Calculated properties

BaMg2Bi2 (P-3m1), Ba self-interstitial by HSE06 (remark: further charges may be stable) => transition level above valence band (+2/+1) 1.10 eV, transition level below conduction band (+2/+1) 0.02 eV, transition level above valence band (+1/0) 1.12 eV, transition level below conduction band (+1/0) 0.00 eV
Ba2SiSe4 (P21/m), Se-on-Si antisite by DD-RSH-CAM (remark: further charges may be stable) => transition level above valence band (+2/0) 1.06 eV, transition level below conduction band (+2/0) 2.76 eV, transition level above valence band (0/-2) 2.02 eV, transition level below conduction band (0/-2) 1.80 eV, transition level above valence band (-2/-4) 2.63 eV, transition level below conduction band (-2/-4) 1.19 eV
1T-ZrS2 (P-3m1), substitutional P impurity at the S site by DD-RSH-CAM => transition level above valence band (+3/-1) 0.96 eV, transition level below conduction band (+3/-1) 0.94 eV
Ba3P6O6N8 (P-3), H interstitial by DD-RSH-CAM => transition level above valence band (+1/-1) 3.70 eV, transition level below conduction band (+1/-1) 3.74 eV